| Formula | Space group | Method | Result |
|---|---|---|---|
| Ca₂CoNb₂O₈ | C2/c | HSE06 | largest magnitude of the magnetisation integrated over one Co-centred atomic sphere 2.64 μ_B |
| PdScF₆ | P-1 | r2SCAN | valence-band separation Ev1 − Ev2 within the VBM spin channel 0.92 eV |
| BiFe₂OsO₈ | Cmmm | r²SCAN+U | Os 5d orbital occupancy per atom 5.2; centre of gravity of the occupied Os 5d states with respect to the Fermi energy -4.91 eV; O 2p orbital occupancy per atom 5.0; centre of gravity of the occupied O 2p states with respect to the Fermi energy -4.18 eV |
| YVB₄ | Pbam | r2SCAN | average volume of yttrium atoms by Bader partitioning 12.6 Å³; average volume of vanadium atoms by Bader partitioning 9.2 Å³; average volume of boron atoms by Bader partitioning 9.6 Å³ |
| C12H22Co5O14 | P-1 | r²SCAN+rVV10 | net magnetic moment μ 0.06 μ_B/atom |
| LuBiO4 | P21/c | r2SCAN | VB1–VB2 splitting 0.00 eV |
| LaGaSb2 | P6/mmm | r²SCAN+rVV10 | Ga 4p orbital occupancy per atom 2.0; Sb 5s orbital occupancy per atom 1.6; centre of gravity of the occupied Sb 5s states with respect to the Fermi energy -8.91 eV; Sb 5p orbital occupancy per atom 3.4; centre of gravity of the occupied Sb 5p states with respect to the Fermi energy -2.27 eV |
| SrNiBN | P4/nmm | r2SCAN | Vzz(N) -1.85 ×10²¹ V/m²; (Vxx − Vyy)/Vzz at the N site 0.00; absolute value of eQV_zz/h at the nitrogen nucleus 0.913 MHz; N NQR frequency ν_NQR (highest line) 0.685 MHz |
| CrRu3Si2 | P4/mmm | r2SCAN | atomic volume 12.7 Å^3/atom |
| CoIrSn₄ | P4/mmm | r2SCAN | unscreened free-electron (Drude) plasma energy 4.84 eV; minimum Drude plasma frequency over polarization directions 4.18 eV; ħω of the lowest plasmon 15.76 eV; αs (opaque sample) 43 %; daylight transmittance of a 10 nm film 24 %; width of the photon-energy range with hyperbolic dispersion 0.00 eV |
| SrMg₂Au₃ | Cmcm | r2SCAN | unscreened free-electron (Drude) plasma energy 4.44 eV; minimum Drude plasma frequency over polarization directions 4.17 eV; ħω of the lowest plasmon 8.37 eV; plasmonic figure of merit −ε′/ε″ at 633 nm 0.72; αs (opaque sample) 31 %; daylight transmittance of a 10 nm film 32 % |
| Cs2Ca(CO3)2 | R-3m | r2SCAN | average volume of cesium atoms by Bader partitioning 32.1 Å³; average volume of calcium atoms by Bader partitioning 12.1 Å³; average volume of carbon atoms by Bader partitioning 3.5 Å³; average volume of oxygen atoms by Bader partitioning 16.3 Å³ |